{"formula": "Hf3NbC4", "sg": "Cmmm", "case": "neutral V_C (next to 5 Hf and 1 Nb), 32-atom supercell, referenced to the pure elements", "xc": "HSE06", "remark": "doubtful: it includes the strain energy of another functional's geometry", "defect formation energy [eV]": 1.3}
{"formula": "Nb2Ir2GaBi", "sg": "Fdd2", "case": "Os_Ir, 1/8 substitution", "xc": "r²SCAN+rVV10", "remark": "doubtful: it includes the strain energy of another functional's geometry", "energy of substitution [eV]": 1.6}
{"formula": "CsO3Cl", "sg": "R3m", "case": "(11-20) surface, 9.5 Å film", "xc": "LDA", "remark": "doubtful: it includes the strain energy of another functional's geometry", "surface energy per unit area [J/m²]": 0.2}
{"formula": "Tl2ReCl2Br4", "sg": "C2/m", "case": "(110) face, 11.5 Å thick", "xc": "HISS", "remark": "not the ground state", "electron affinity [eV]": 4.1}
{"formula": "SrAu4CuGa2", "sg": "R-3m", "case": "(10-10) face, 5.1 Å thick", "xc": "r2SCAN", "workfunction [eV]": 3.6}
{"formula": "tetragonal lanthanum orthovanadate", "sg": "I4_1/amd", "case": "W_V, 25% W-doped", "xc": "PBEsol", "remark": "doubtful", "M_tot per cell [μ_B]": 0.404, "largest single-site spin moment (m_max) [μ_B]": 0.072}
{"formula": "Zr2Ni2GeSb", "sg": "I-42d", "xc": "HSE06", "electronic density of states near the Fermi level (within about 0.4 eV) [states/eV per atom]": 0.302}
{"formula": "alpha-strontium metatantalate", "case": "K_Sr, 1/4 substitution", "xc": "LDA", "M_tot per cell [μ_B]": 0.996, "largest single-site spin moment (m_max) [μ_B]": 0.394}
{"formula": "MnAsSe4", "sg": "P-1", "xc": "rev-vdW-DF2", "calculated band gap [eV]": 0.0}
{"formula": "V4Ru4Ni5", "sg": "I4/m", "case": "(100) face, 4.6 Å thick", "xc": "HSE06", "calculated band gap [eV]": 0.0}
{"formula": "Nb2WS6", "sg": "C2/m", "case": "sheet, 2 layers", "xc": "r²SCAN+D3(BJ)", "remark": "doubtful", "electronic density of states near the Fermi level (within about 0.2 eV) [states/eV per atom]": 0.319}
{"formula": "Zr2ZnN", "sg": "Cmcm", "case": "(001) surface, 8.8 Å film", "xc": "r²SCAN+SOC", "workfunction [eV]": 3.5}
{"formula": "ScZrNi2", "sg": "Fm-3m", "case": "(110) face, 4.5 Å thick", "xc": "PBEsol+DMFT", "long-time d-shell moment in the paramagnet (maximum over sites) [μ_B]": 0.014, "largest instantaneous d-shell moment m_inst [μ_B]": 1.029, "quasiparticle mass enhancement 1/Z": 1.055}
{"formula": "InVCGe", "case": "sheet", "xc": "WC", "electronic density of states near the Fermi level (within about 0.4 eV) [states/eV per atom]": 0.546}
{"formula": "NaMoO3F", "sg": "P2_1/m", "case": "(010) face, 7.4 Å thick", "xc": "r2SCAN", "surface energy per unit area [J/m²]": 0.4}
{"formula": "Zr3Pd4Sb4", "sg": "P1", "xc": "r2SCAN", "a-axis lattice constant [Å]": 4.193, "unit cell dimension b [Å]": 6.907, "c [Å]": 7.986}
{"formula": "CrCo3", "sg": "P63/mmc", "case": "(0001) surface, 7.8 Å film", "xc": "r2SCAN", "remark": "doubtful", "total magnetic moment per atom [Bohr magnetons per atom]": 0.9}
{"formula": "HfAgGe2", "sg": "P4/nmm", "case": "(100) face, 9.6 Å thick", "xc": "HSE06", "workfunction [eV]": 4.5}
{"formula": "MgHfRh4Zn2", "sg": "P4/mmm", "xc": "r2SCAN", "a-axis lattice constant [Å]": 4.341, "c [Å]": 6.155}
{"formula": "RbKBi2O4", "sg": "C2", "xc": "HSE06", "calculated direct band gap [eV]": 3.049}
{"formula": "Ti5In", "case": "(010) film, ~12 Å thick, outermost Ti replaced by Nb", "xc": "PBEsol", "calculated band gap [eV]": 0.0}
{"formula": "RhPtCu4", "sg": "P4/mmm", "case": "(110) face, 7.7 Å thick", "xc": "LDA (VWN)", "electronic density of states near the Fermi level (within about 0.2 eV) [states/eV per atom]": 0.925}
{"formula": "SnSi6", "sg": "Cm", "case": "neutral V_Si (site 1 of 12), Sn-rich limit, 42-atom supercell", "xc": "vdW-DF2", "remark": "doubtful: it includes the strain energy of another functional's geometry", "defect formation energy [eV]": 0.0}
{"formula": "BaPt2Al2", "sg": "P4/nmm", "case": "(100) surface, 4.4 Å film", "xc": "PBEsol", "surface energy per unit area [J/m²]": 0.9}
{"formula": "B-vanadia", "sg": "C2/c", "case": "Si_V, 1/8 substitution", "xc": "BLYP", "M_tot per cell [μ_B]": 1, "largest single-site spin moment (m_max) [μ_B]": 0.689}
{"formula": "RhNi4", "sg": "I4/m", "case": "(110) surface, 11.9 Å film", "xc": "HSE06", "remark": "doubtful: the cells may be in different spin or electronic states, so their differences needn't come from the stated change", "electronic density of states near the Fermi level (within about 0.2 eV) [states/eV per atom]": 0.259, "degree of spin polarisation around E_F [%]": -12.86, "largest single-site spin moment (m_max) [μ_B]": 1.133}
{"formula": "BeHg4Te5", "case": "(010) film, ca. 9 Å thick, in the ordered crystal's own setting, outermost Te sites occupied by Se", "xc": "r2SCAN", "electron affinity [eV]": 4.5}
{"formula": "GeSi5", "sg": "P6_3mc", "case": "neutral Ge_Si (site 2 of 5), Ge-rich limit, 48-atom supercell", "xc": "PET-OMat-S (machine-learned potential)", "defect formation energy [eV]": 0.1}
{"formula": "Rh3Cu7", "sg": "C2/m", "case": "(110) face, 14.1 Å thick", "xc": "r²SCAN+D3(BJ)-ATM", "electronic density of states near the Fermi level (within about 0.2 eV) [states/eV per atom]": 0.935}
{"formula": "Mg4IrCu2", "sg": "R-3m", "case": "(0001) face, 14.1 Å thick", "xc": "PBEsol", "workfunction [eV]": 3.4}
{"formula": "orthorhombic yttrium nickelate perovskite", "case": "(001) face, 7.7 Å thick", "xc": "r2SCAN", "total magnetic moment per atom [Bohr magnetons per atom]": 0.2}
{"formula": "graphite (C)", "sg": "P63/mmc", "case": "S substituting for C (site 1 of 2), 1 in 48", "xc": "LDA", "remark": "doubtful: the cell's symmetry or starting geometry may have kept it from a lower structure", "energy of substitution [eV]": 5.0}